Calculated properties

Formula	Case	Method	Remark	Result
reaction Rh(Me-amd)(CO)2* → Rh(CH3NC(CH3)NCH2)(CO)2* + H* on Rh(111)	Me-amd: N,N'-dimethylacetamidinate	harmonic transition-state theory on rev-vdW-DF2	this method missed its lab check on barriers; a ligand is bound by another atom than usual	log10(k_f/s⁻¹) at 200 °C 8.0; log10(k_f/s⁻¹) at 300 °C 9.0; log10(k_f/s⁻¹) at 400 °C 9.8
amorphous In-Ga-Zn-O (In:Ga:Zn = 1:1:2)	O atom (bonded to 2 In, 1 Ga and 1 Zn; to 1 In, 1 Ga and 1 Zn without the defect; 2.98 Å from the defect) at an O vacancy holding one H (charge -1; as H on metal; the missing O was bonded to 1 In, 1 Ga and 2 Zn; nearest metals In at 1.6 Å, Ga at 1.6 Å, Zn at 2.5 Å, Ga at 2.9 Å and Zn at 2.9 Å)	HSE06 on r2SCAN geometries	such values missed their lab check; a learned potential made the glass; metals trap two of the electrons, and in HSE06 such forms are almost never as stable as charge +1	C_Q(¹⁷O) 1.76 MHz
cubic BN (F-43m) with Cd on 6.25% of the B sites (5.3×10²¹ cm⁻³)	periodic array of neutral dopants, at the undoped r2SCAN lattice, no spin-orbit coupling	TASK on r2SCAN geometries	not checked against measurements; its carriers are neither clearly free nor bound	doping-induced conduction band edge shift (aligned at the host cores) 0.361 eV; fraction of spectral weight preserved at the conduction band edge 86 %; projection of the CBM state onto Cd 13 %; spin splitting at the bottom of the conduction band (E_minority − E_majority) 0.017 eV
N vacancy near the Si3N4/Al0.25Ga0.75N interface, polar faces of Al0.25Ga0.75N	3.9 Å into the Al0.25Ga0.75N from interface 1, the metal face, (0001), of Al0.25Ga0.75N against Si3N4	HSE	one site in one model; shallow levels aren't counted	energetically favoured charge state with E_F at the top of the Al0.25Ga0.75N valence band 3 e; stable charge q at the Al0.25Ga0.75N conduction-band edge Fermi level position -1 e
amorphous In-Ga-Zn-O (In:Ga:Zn = 1:4:1)	48 Ga atoms, defect-free, quenched sample 6	r²SCAN	not checked against measurements; a learned potential made the glass	one-sigma scatter of initial-state 1s BE shifts among Ga atoms 0.22 eV; minimum initial-state ΔBE(Ga 1s) referenced to the average BE -0.53 eV; maximum initial-state Ga 1s CLS (site BE minus the atoms' mean BE) 0.46 eV
amorphous In-Ga-Zn-O (In:Ga:Zn = 1:2:1)	In atom (bonded to 6 O; 3.38 Å from the defect) at an O vacancy (charge +2; the missing O was bonded to 1 In, 1 Ga and 1 Zn; nearest metals Ga at 1.9 Å, Zn at 2.1 Å, In at 3.0 Å, In at 3.1 Å and In at 3.4 Å)	r²SCAN	not checked against measurements; a learned potential made the glass; the structure isn't a minimum in HSE06; includes a lasting rearrangement of the glass; without the cell's charged background, about 0.2 eV higher per unit of positive charge; with the core hole its sign may differ	In 1s binding energy shift in the initial-state approximation, relative to the In mean in the pristine film 0.61 eV; initial-state ΔBE(In 1s) vs. the same atom without the defect 0.44 eV
aluminum nitride	pair made of Ga on the Al site and O on the N site (Ga_Al–O_N), charge 0, spin 1/2, about Cs symmetry, nucleus: Al with 4 N at 1.87 to 1.90 Å, 3.09 Å from the atom with the most spin, mean of 2 alike	HSE	this charge is never the stable one; the isotropic part lacks core polarization	a_iso(²⁷Al) 18.5 MHz; ²⁷Al dipolar hyperfine coupling b (A_∥ = a_iso + 2b) 1.00 MHz
hydroxylated monoclinic HfO2(001), with 7.6 bridging OH per nm²	reaction O-H* + AlEt3 → O-AlEt2* + C2H6 (first ligand exchange), 1.06 nm² cell	r2SCAN+rVV10	-	energy of the slab's highest occupied state with respect to vacuum prior to reaction -7.11 eV; lowest unoccupied energy level of the starting slab with respect to vacuum -2.31 eV; change in outward dipole moment per cell from the initial surface to the transition state 0.12 e Å